DFT results

Calculations on the band of the rock of CH3 bonded to N (mixed with the antisymmetric N-C stretch of CH3 bonded to N; the 2nd highest in wavenumber of 3 such; 10 modes per cell) at the reacting site after the step N-H* + Hf(NMe2)4 → N-Hf(NMe2)3* + HNMe2 on β-Si3N4(0001) with NH2 and NH coverages of 6.0 and 6.0 nm⁻² (1.5 nm² surface cell) with r2SCAN+rVV10 (remark: such values missed their lab check in r2SCAN+rVV10; the product may have lower forms) yield a lowest harmonic normal-mode frequency within the band of 1068 cm⁻¹, a maximum harmonic wavenumber among the band's modes of 1156 cm⁻¹, a harmonic infrared absorption frequency for surface-normal polarisation of 1131 cm⁻¹ and a harmonic wavenumber for an electric field parallel to the surface of 1119 cm⁻¹.

Calculations on a tetragonal P4mm BaTiO3(001) ferroelectric capacitor with Al(001) electrodes under short-circuit boundary conditions (17 cation planes thick, ending in TiO2, fcc Al strained to fit the film, abrupt single-domain model) with PBEsol on r2SCAN+rVV10 geometries (remark: the same calculation in HSE06 missed its lab check; carriers spilled into the film in r2SCAN+rVV10, so barriers and fields reflect a pinned band edge, not the interface) yield an electron SBH at the interface on the tail side of the polarization vector of -0.25 eV, a Φn (P pointing toward the interface) of -0.23 eV, a p-type Schottky barrier with polarisation pointing away from the interface of 2.06 eV and a p-type SBH (polarization into the interface) of 2.04 eV.

With ωB97X-D3(BJ), we obtain for the encounter complex in the gas-phase protolytic reaction of AlCl3 with CH3OH yielding Al(CH3O)Cl2 and HCl (multiplicity = 1) an entropy change from the isolated reactants at 298 K and 1 bar of -144.0 J/(mol K) and a net Hirshfeld charge on the first reactant moiety of -0.33 e.

With r2SCAN meta-GGA, we obtain for Mg/Ti co-doped zinc-blende GaN (8.33% Mg and 8.33% Ti, as fractions of cation sites) (relaxed lattice parameters and positions (zero stress), one Ga40Mg4Ti4N48 SQS, no configurational averaging) (remark: the same calculation in HSE06 missed its lab check) a calculated bandgap energy (counting any defect levels) of 2.2 eV.

Calculations on H interstitial in an amorphous Ga-Zn mixed oxide (Ga:Zn = 1:5 by moles of metal) (realization no. 1 of the 150-atom cell, electron chemical potential at the CBM, atomic reference ½H2) with r2SCAN meta-GGA (remark: a learned potential made the glass; not checked against measurements) yield an E_form (q = +1, most stable site) of -1.08 eV and a formation energy at the most stable site in charge state -1 (hydride only at charge -1) of 0.30 eV.

With r2SCAN+rVV10, we obtain for a C atom (in C2H7N, which has no bond to the surface; bonded to 3 H and N; one of 2 alike) of reacted Hf(NMe2)4 (split into C6H18HfN3 (on Hf and O) and C2H7N (with H from the slab, with no bond to the surface)) on hydroxylated m-HfO2(-111) slab with 2.3 singly coordinated and 2.3 bridge-bonded OH groups per nm² of surface (areal coverage of 0.76 per square nanometer) (remark: other products may be lower) a shortest C–H bond of 1.09 angstrom, a maximum C–H bond length of 1.10 angstrom, a C–N bond length of 1.45 angstrom and a perpendicular height above the outermost heavy atom of the adsorbate-free substrate of 2.0 angstrom.

Calculations on the gas-phase dissociation TiH(NHMe)3 → Ti(NHMe)3 + H with ωB97M-V//ωB97X-D3(BJ) (remark: not checked against measurements) yield a ΔE_diss(0 K) of 2.67 eV.

Calculations on CF3C(O)CC(O)CFO adsorbed on Cu(111) with optB88-vdW//rev-vdW-DF2 (remark: the same calculation in rev-vdW-DF2 missed its lab check) yield a formation energy referenced to gas-phase H2O, CH4, HF and H2 of 9.60 eV.

Calculations on the unimolecular decomposition of CF2Cl(g) to CFCl(g) and F(g) with ωB97M-V//ωB97X-D3(BJ) (remark: not checked against measurements) yield a ΔE_diss(0 K) of 3.91 eV.

With r2SCAN meta-GGA, we obtain for antisite In on the As sublattice (In_As) in CuAu-I ordered InGaAs2 (P-4m2) (net magnetization 1 μB (q = +1), 0 μB (q = 0)) (remark: from an extrapolated curve; such barriers missed their lab check, and real ones can be far lower) a Marcus-theory energy barrier to electron capture, initial charge +1 of 0.01 eV and a ΔEb for h⁺ capture (Marcus), initial charge state 0 of 0.01 eV.

Calculations on one Y atom on free-standing pristine monolayer 1T-SnS2 with RPBE on r2SCAN+rVV10 geometries (remark: not checked against measurements; a lower path may be missing) yield a barrier to cross the sheet from its most stable binding site of 3.48 eV.

With collision-limit rate theory on CCSD(T)//ωB97X-D3(BJ), we obtain for the ligand redistribution NbI5(g) + BH3(g) → NbHI4(g) + BH2I(g) (remark: not checked against measurements; no saddle was found, and the real rate may be far lower; one step's saddle wasn't found in DFT) an upper-bound log₁₀[k∞(100 °C)/(cm³ molec⁻¹ s⁻¹)] of -9.9, an upper-bound log₁₀[k∞(200 °C)/(cm³ molec⁻¹ s⁻¹)] of -9.6, an upper-bound log₁₀[k∞(300 °C)/(cm³ molec⁻¹ s⁻¹)] of -9.4 and an upper-bound log₁₀[k∞(400 °C)/(cm³ molec⁻¹ s⁻¹)] of -9.3.

With r2SCAN+rVV10, we obtain for the (0001) face of α-quartz SiO2 with 9.7 geminal silanols per nm², after 3.5 OH per nm² were substituted by F (1.44 nm² supercell) a slab VBM vs. vacuum of -8.38 eV and a lowest unoccupied state of the slab, referenced to the vacuum level of -2.06 eV.

Calculations on a Ga atom (bonded to 4 O; 2.43 Å from the defect) at interstitial H (charge -1; as H on metal; nearest metals Zn at 1.6 Å, In at 2.1 Å, Ga at 2.4 Å, Ga at 3.1 Å and Ga at 3.2 Å) in amorphous In-Ga-Zn-O (In:Ga:Zn = 1:3:2) with r2SCAN meta-GGA (remark: not checked against measurements; a learned potential made the glass; usually not the lowest form at this charge; includes a lasting rearrangement of the glass; without the cell's charged background, about 0.2 eV higher per unit of positive charge; with the core hole its sign may differ) yield a Ga 1s BE shift (initial state only) vs. mean Ga BE of the defect-free film of -0.11 eV and a defect-induced initial-state shift in the Ga 1s binding energy of the same atom of -0.14 eV.

Calculations on the reaction O-H* + SiCl4 → O-SiCl3* + HCl (first ligand exchange) on Si(100)-(2×1), with one OH and one H on each dimer, and every OH on the same side of the row (1.18 nm² cell) with HSE06-D3(BJ)//r2SCAN+rVV10 with a CCSD(T) cluster correction (remark: r2SCAN+rVV10 missed its lab check on barriers) yield an Ea (from the adsorbed state) of 0.64 eV, a transition state energy ETS referenced to the non-interacting reactants of 0.23 eV, a reverse activation barrier Ea,r with respect to the adsorbed products of 1.14 eV and an overall barrier Eb (biggest climb from any state to a downstream state, up to and including desorption) of 0.64 eV.

With r2SCAN-D4/SMD//B3LYP-D4, we obtain for NH3-mediated Si–N bond cleavage in the SiF3-NHSiH3 cluster model of SiN_x in water (explicit solvation by 3 further H2O, 1 mol dm⁻³ etchant, by an associative mechanism) (remark: this method missed its lab check) a ΔG of the reactant complex vs. separated reactants (25 °C) of 35.1 kJ/mol, a Gibbs free energy at 25 °C of adduct intermediate Int1 referenced to the infinitely separated reactants of -39.6 kJ/mol, a Gibbs energy ΔG of transition state 2 (transfer of hydrogen) relative to the infinitely separated reactants at 25 °C of -7.9 kJ/mol, a ΔG(separated reactants → adduct Int2) at 25 °C of -23.2 kJ/mol, a free energy of the Si–N bond-forming transition state TS3 relative to the isolated reactants at 25 °C of 13.5 kJ/mol and a Gibbs free energy change for forming the third intermediate (adduct) from the isolated reactants at 25 °C of -40.4 kJ/mol.

Calculations on thermal ALD of Ir on Ir(111) from IrH(PF3)4, then HCOOH (doses: 10 Pa for 2 s then 100 Pa for 10 s, with 5 s purges) with a mean-field microkinetic model on r2SCAN+rVV10//rev-vdW-DF2 (worse than guessing on published processes) (remark: this model missed its lab check; no growth of Ir, with solid C favoured; that may be false, as this functional puts deposition too far uphill) yield a net GPC (Ir, 100 °C) of 0.00 atoms/nm².

With r2SCAN+rVV10, we obtain for polar o-Hf0.5Zr0.5O2 co-doped on the cation sublattice with In (3.12%) and Ta (3.12%) (relaxed lattice parameters and positions (zero stress), one Hf15Zr15InTaO64 SQS, no configurational averaging) an average effective coordination number of Ta of 6.6, a mean bond length around Ta of 2.046 angstrom, an average effective coordination number of O of 3.4 and a mean bond length around O of 2.135 angstrom.

With r2SCAN+rVV10 on rescaled r2SCAN geometries, we obtain for B trapped at a vacancy of Si in TiSi (Pnma) (B next to 2 Si and 7 Ti, including the vacancy's formation, B taken from α-rhombohedral B, removed Si referred to the pure element) (remark: not checked against measurements) an E_sol (no ZPE) of 0.54 eV.

With r2SCAN meta-GGA, we obtain for the complex formed by a P-on-C substitution and a native C interstitial (P_C–C_i) in 4H-carborundum (4H polytype, charge -1, on the C site with 4 Si at 1.88 to 1.90 Å, atom: Si with 3 C at 1.79 to 1.87 Å and 1 P at 2.16 Å, 2.2 Å from the defect) a QTAIM atomic charge of Si in the ground state of 2.68 e and a change in Si Bader charge relative to the perfect crystal of -0.05 e.

Calculations on the 10 non-hydroxyl O atoms (those within 4 Å of the defect) at interstitial H (charge -1; as a hydroxyl; nearest metals In at 2.5 Å, Zn at 2.5 Å, In at 2.8 Å, Ga at 2.9 Å and In at 3.0 Å) in underdense amorphous InGaZnO4 of density 4.75 g/cm³ with r2SCAN meta-GGA (remark: not checked against measurements; a learned potential made the glass; metals trap two of the electrons, and in HSE06 such forms are almost never as stable as charge +1; without the cell's charged background, about 0.2 eV higher per unit of positive charge) yield a mean initial-state chemical shift in O 1s binding energy with respect to the same sites in the defect-free host of -0.16 eV.

With HSE06 hybrid DFT, we obtain for a Si atom (bonded to 2 O at 1.58 to 1.59 Å, 1 H at 1.67 Å and 1 Si at 2.34 Å; bonded to the added H; 1.1 Å into the Si from the interface) at a regular Si-Si bond with added H (charge +1; 1.9 Å into the Si from the interface) in a stack of Si(001)–SiO2 interface model 2 (remark: one small model of the interface) a Si IAO charge (ground state) of 1.28 e.

Calculations on an unsupported w-ZnO(11-20) film (P6_3mc, 10 cation layers) (1 HF adsorbed on each surface per 29 Å² cell) with r2SCAN+rVV10 (remark: not checked against measurements) yield an average bond length d_avg of F at the surface (cation coordination number 1) of 1.89 angstrom, an average partial charge (Bader) on surface F attached to 1 cation of -0.77 e, an avg. bond length of surface O (CN = 3) of 1.88 angstrom, a ⟨q_Bader⟩ of surface O_3c of -1.22 e, a mean d(M–OH) for surface OH bonded to 3 cations of 2.02 angstrom and an average Bader charge on surface OH groups coordinated to 3 metal atoms of -0.61 e.

Calculations on the aqueous oxidation of the Ge-Ge bond of GeH2(GeH3)-GeH3 (a cluster model of germanium) by H2O2 with NH3 (microsolvated by 3 additional waters, 1 M etchant with its components preassociated, oxidation in a single step) with ωB97M-V/C-PCM//B3LYP-D4 (remark: this method missed its lab check) yield a ΔG of the reactant complex vs. separated reactants (25 °C) of 43.9 kJ/mol and a G_rel of the product complex (25 °C, reference: infinitely separated reactants) of -299.1 kJ/mol.

With rev-vdW-DF2, we obtain for C2H2 adsorbed on Si-terminated MnP-type RhSi(011) (axes b < a < c) (remark: this method missed its lab check on binding energies) a Gibbs adsorption energy within the harmonic approximation at 200 °C and 10 Pa of -0.89 eV, a Gibbs adsorption energy within the harmonic approximation at 300 °C and 10 Pa of -0.62 eV and a Gibbs adsorption energy within the harmonic approximation at 400 °C and 10 Pa of -0.36 eV.

With harmonic transition-state theory on optB88-vdW//rev-vdW-DF2, we obtain for the reaction CN* → C* + N* on Si-terminated ZrSi2(021) (axes c < a < b) (remark: the same calculation in rev-vdW-DF2 missed its lab check on barriers) a log10(kf/s⁻¹) at 200 °C of -3.5, a log10(kf/s⁻¹) at 300 °C of -0.8, a log10(kf/s⁻¹) at 400 °C of 1.2 and a log10 of the backward rate constant in site⁻¹ s⁻¹ at 300 °C and unit coverages of -8.6.

With ωB97M-V/SMD//B3LYP-D4, we obtain for the wet-etch step in which aqueous NH2OH, reacting through its O, breaks the Ge-O bond of Ge(OH)3-OGe(OH)3 (cluster model for GeO2) (explicit solvation by 3 further H2O, 1 mol dm⁻³ etchant, by an associative mechanism) (remark: this method missed its lab check) a ΔG of the reactant complex vs. separated reactants (25 °C) of 10.2 kJ/mol, a ΔG‡(TS1) vs. separated reactants (Ge–O formation, 25 °C) of 29.7 kJ/mol, a Gibbs free energy at 25 °C of adduct intermediate Int1 referenced to the infinitely separated reactants of 6.6 kJ/mol, a Gibbs energy ΔG of transition state 2 (transfer of hydrogen) relative to the infinitely separated reactants at 25 °C of 52.6 kJ/mol, a ΔG(separated reactants → adduct Int2) at 25 °C of 43.4 kJ/mol and a relative Gibbs energy of TS3 (Ge-O scission, 25 °C, separated reactants = 0) of 49.6 kJ/mol.

With TASK on r2SCAN geometries, we obtain for tellurium-doped 4H-SiC (P6_3mc) with [Te_Si] = 7.6×10²⁰ cm⁻³ (1.56% of that sublattice) (neutral impurity under periodic boundary conditions, hexagonal-layer site surrounded by 4 C, site-symmetry group 3m, cell held at the undoped r2SCAN lattice, without spin-orbit coupling) (remark: not checked against measurements; another form is close in energy, and other methods may prefer it) a calculated mean energy of the Te p level in the gap (above the valence band edge) of 2.00 eV, a calculated bottom of the Te p level in the gap (above the valence band edge) of 1.73 eV, a calculated top of the Te p level in the gap (above the valence band edge) of 2.09 eV, an occupied fraction of the Te p-like level inside the energy gap of 100 % and a share on Te of the Te p level in the gap of 33 %.

With ωB97M-V/C-PCM//B3LYP-D4, we obtain for the nucleophilic cleavage of the Si–Si bond by HO2⁻(aq) (O–O intact) in the silicon model cluster Si(SiH3)F2-SiH3 (explicit solvation by 3 further H2O, 1 mol dm⁻³ etchant, by an associative mechanism) (remark: this method missed its lab check; no saddle was found, so a constrained structure stands in for it) a ΔG‡(TS1) vs. separated reactants (Si–O formation, 25 °C) of 21.8 kJ/mol.

With harmonic transition-state theory on r2SCAN+rVV10//rev-vdW-DF2, we obtain for the dissociation of adsorbed CH3NH2 into adsorbed CH2NH2 and H on Ru(10-15) (remark: the same calculation in rev-vdW-DF2 missed its lab check on barriers) a log10(kf/s⁻¹) at 200 °C of 8.6, a log10(kf/s⁻¹) at 300 °C of 9.1, a log10(kf/s⁻¹) at 400 °C of 9.5, a log10 of the backward rate constant in site⁻¹ s⁻¹ at 300 °C and unit coverages of 4.2 and a log10 of the reactive sticking probability at 300 °C of 0.0.

Calculations on the Ni(CO)3⁻/Ni(CO)3(thf) DEA channel (gas phase, intact THF as the neutral fragment) (thf: tetrahydrofuran) with PBE0-D3(BJ)//ωB97X-D3(BJ) (remark: not checked against measurements) yield a thermochemical onset at 0 K of -0.83 eV.

With r2SCAN+rVV10//rev-vdW-DF2, we obtain for the elementary step CH3CHCH* → CH3CCH* + H* on the N-terminated (10-11) surface of ε-phase TaN (remark: not checked against measurements) an energy change of the surface reaction, each species adsorbed on its own of -0.82 eV.